{"compound": "Al3O4", "space_group": "C2/c", "method": "r2SCAN+rVV10", "V/N [Å3/atom]": 9}
{"compound": "CuHfSnO5", "space_group": "Cc", "method": "r2SCAN+rVV10", "E_f [eV per atom]": -2.2}
{"compound": "ScGa4", "space_group": "I4/mmm", "system": "no spin", "method": "r2SCAN", "E_f [eV per atom]": -0.4}
{"compound": "WRu3", "space_group": "P63/mmc", "method": "r2SCAN", "r2SCAN logarithmically averaged phonon energy ħω_log [meV]": 17.6, "clean-limit London penetration depth (r2SCAN) [nm]": 48, "ξ_clean (r²SCAN) [nm]": 30, "relative spread of the superconducting gap Δ_k across the Fermi surface in r2SCAN [%]": 43, "λ_ep⟨(ħω)²⟩ with the r²SCAN functional [meV²]": 331}
{"compound": "PrCo3Cu2", "space_group": "P6/mmm", "system": "double counting: fixed, kelvin: 600", "method": "PBEsol+DMFT at 600 K with a fixed double counting, paramagnetic", "remark": "4f levels left out; 4f moments left out", "gap in the paramagnetic DMFT spectral function [eV]": 0.0, "ratio of the DMFT effective mass to the band mass": 2.70, "coefficient of the T-linear electronic heat capacity per formula unit in DMFT [mJ/(mol K²)]": 110.5, "largest PM-state long-lived site magnetic moment along one axis calculated with DMFT [μB]": 0.90, "maximum root-mean-square z component of the instantaneous local moment in DMFT [μB]": 1.61}
{"compound": "Co2NiCu3As3", "space_group": "P21/m", "method": "r2SCAN+rVV10", "calculated band gap [eV]": 0.0}
{"compound": "Co6NiPt", "space_group": "P-6m2", "method": "r2SCAN", "bulk modulus [GPa]": 227}
{"compound": "Ti4Fe3Rh4Sn4", "space_group": "P-43m", "method": "r2SCAN", "bulk modulus [GPa]": 161}
{"compound": "Rb2Sr2Au3Bi", "space_group": "R-3m", "method": "HSE06 with spin-orbit coupling", "HSE06 band gap reduction due to spin-orbit coupling [eV]": 0.00}
{"compound": "Ru3Ge2", "space_group": "P2/m", "method": "r2SCAN", "net spin moment [μB/atom]": 0.0}
{"compound": "CuFeSc2O6", "space_group": "Pmmn", "method": "r2SCAN+U", "calculated band gap [eV]": 0.7}
{"compound": "ZrAs2O5", "space_group": "C2/c", "method": "r2SCAN+rVV10", "volumetric mass density [g/cm^3]": 4.68, "E_compound − E_competing phases [meV per atom]": 44, "energy of cohesion [eV per atom]": 5.49}
{"compound": "Be2(NO3)3F", "space_group": "C2", "method": "r2SCAN+rVV10", "volumetric mass density [g/cm^3]": 1.55, "E_compound − E_competing phases [meV per atom]": 7, "energy of cohesion [eV per atom]": 4.35}
{"compound": "MgSe", "space_group": "I-43m", "method": "r2SCAN+rVV10", "net spin moment [μB/atom]": 0.0}
{"compound": "LiCr4Se5", "space_group": "I4/m", "method": "r2SCAN+rVV10", "net spin moment [μB/atom]": 1.5}
{"compound": "KGd4H3Br8", "space_group": "P-6m2", "method": "r2SCAN", "shear elastic modulus [GPa]": 12, "Young's modulus of elasticity [GPa]": 28}